DFT results

diamond cubic Si in Fd-3m, interstitial Sc, net spin 0 μB at charge +3 and 1 μB at charge +2 by HISS (remark: such values missed their lab check) => spectral width of the emission at T = 0 K (e⁻ capture, initial q = +3) 0.10 eV, full width at half maximum of the emission band at 0 K for hole capture at charge +2 0.11 eV
hexagonal GaN, nearest-neighbor B$_{Ga}$–Va$_{Ga}$ pair, total spin moment of 2 μB in the +1 charge state and 3 μB in the 0 charge state by HSE06 (remark: the same atoms are lower as another defect; may be a broken-symmetry spin state; the spin is unsure; such values missed their lab check) => spectral width of the emission at T = 0 K (e⁻ capture, initial q = +1) 0.31 eV
monoclinic ZrO2 in P21/c, Co on Zr's site, net spin 4 μB at charge -1 and 3 μB at charge -2 by r2SCAN (remark: the host also self-traps holes; such values missed their lab check) => full width at half maximum of the emission band at 0 K for hole capture at charge -2 0.48 eV
diamond-cubic Ge in Fd-3m, Pt on Ge's site, net spin 1 μB at charge +1 and 0 μB at charge 0 by HISS (remark: the spin is unsure; such values missed their lab check) => spectral width of the emission at T = 0 K (e⁻ capture, initial q = +1) 0.09 eV
alpha-quartz SiO$_2$ in No. 154, Ir$_{i}$ defect, spin state with total moment 2 μB for defect charge +1 and 1 μB for defect charge 0, metastable form of the defect at charge +1 by HISS (remark: such values missed their lab check) => spectral width of the emission at T = 0 K (e⁻ capture, initial q = +1) 0.51 eV, full width at half maximum of the emission band at 0 K for hole capture at charge 0 0.54 eV
monoclinic HfO$_2$ in No. 14, B$_{i}$ defect, total spin moment of 1 μB in the 0 charge state and 0 μB in the -1 charge state by HISS (remark: one charge is never the lowest (negative U); one vibration describes it poorly; the host also self-traps holes; such values missed their lab check) => full width at half maximum of the emission band at 0 K for hole capture at charge -1 0.42 eV
zinc-blende Si$_{0.5}$Ge$_{0.5}$, nearest-neighbor Ga$_{Si}$–Va$_{Si}$ pair, ordered-alloy cell, N↑ − N↓ equivalent to 1 μB with defect charge -2 and 0 μB with defect charge -3 by DD-r2SCAN (remark: the same atoms are lower as another defect; the pair isn't bound at some charges; such values missed their lab check) => full width at half maximum of the emission band at 0 K for hole capture at charge -3 0.10 eV
α-Al$_2$O$_3$, H$_{i}$ defect, total spin moment of 1 μB in the 0 charge state and 0 μB in the -1 charge state by HSE06 (remark: one charge is never the lowest (negative U); such values missed their lab check) => full width at half maximum of the emission band at 0 K for hole capture at charge -1 0.88 eV
4H-SiC, Mo$_{Si}$ defect, quasi-cubic Si site, spin moment 2 μB in charge state 0 and 3 μB in charge state -1 by DD-r2SCAN (remark: the spin is unsure; such values missed their lab check) => full width at half maximum of the emission band at 0 K for hole capture at charge -1 0.38 eV
beta-Ga$_2$O$_3$, C$_{O}$ defect, O sublattice position coordinated by 3 Ga atoms, mean separation 1.87 Å, total spin magnetization 0 μB (charge state 0), 1 μB (charge state -1) by DD-r2SCAN (remark: one vibration describes it poorly; the host also self-traps holes; such values missed their lab check) => full width at half maximum of the emission band at 0 K for hole capture at charge -1 0.42 eV
beta-Si$_3$N$_4$ in No. 176, Rh$_{Si}$ defect, spin state with total moment 3 μB for defect charge -2 and 2 μB for defect charge -3, metastable form of the defect at charge -3 by HSE06 (remark: one charge is never the lowest (negative U); such values missed their lab check) => full width at half maximum of the emission band at 0 K for hole capture at charge -3 0.50 eV
InGaZnO4 in P2/m, Sn on Ga's site next to a vacancy of O, with its cations ordered, on the O site with 2 Ga + 2 Zn neighbours at a mean 1.99 Å, net spin 1 μB at charge +2 and 0 μB at charge +1 by HISS (remark: one charge is never the lowest (negative U); the pair isn't bound at some charges; such values missed their lab check) => spectral width of the emission at T = 0 K (e⁻ capture, initial q = +2) 0.45 eV
HfSiO4 in I41/amd, vacancy of O, net spin 0 μB at charge 0 and 1 μB at charge -1 by HISS (remark: one charge is never the lowest (negative U); such values missed their lab check) => full width at half maximum of the emission band at 0 K for hole capture at charge -1 0.54 eV
wurtzite ZnO in No. 186, N$_{O}$ defect, total spin moment of 2 μB in the +1 charge state and 1 μB in the 0 charge state by DD-r2SCAN (remark: one charge is never the lowest (negative U); such values missed their lab check) => spectral width of the emission at T = 0 K (e⁻ capture, initial q = +1) 0.46 eV
ordered Hf$_{0.5}$Zr$_{0.5}$O$_2$ in No. 7, Va$_{Zr}$ defect, spin state with total moment 1 μB for defect charge -3 and 0 μB for defect charge -4, metastable form of the defect at charge -4 by DD-r2SCAN (remark: one charge is never the lowest (negative U); the host also self-traps holes; such values missed their lab check) => full width at half maximum of the emission band at 0 K for hole capture at charge -4 0.52 eV
rutile SnO$_2$, W$_{Sn}$ defect, total spin moment of 0 μB in the +2 charge state and 1 μB in the +1 charge state by DD-r2SCAN (remark: such values missed their lab check) => full width at half maximum of the emission band at 0 K for hole capture at charge +1 0.51 eV